Calculated properties

Crystal & Symmetry & Functional & Result \\
\hline
VO & R3̄m & HSE06 & largest atomic moment 2.34 μB; magnetisation 1.66 T \\
YCu2O4 & C2/c & r2SCAN+U & largest atomic moment 0.64 μB; magnetisation 0.00 T; lead of parallel spins over the best other order -2 meV per magnetic atom \\
CrNi₂Ir & P4₂/mmc & r2SCAN & largest atomic moment 2.57 μB; magnetisation 0.34 T; size of the spin polarisation at Fermi level 71 %; lead of parallel spins over the best other order 20 meV per magnetic atom \\
La₂CoSb₃ & Ibca & r2SCAN+rVV10 & largest atomic moment 1.40 μB; magnetisation 0.04 T; size of the spin polarisation at Fermi level 13 %; lead of parallel spins over the best other order -35 meV per magnetic atom \\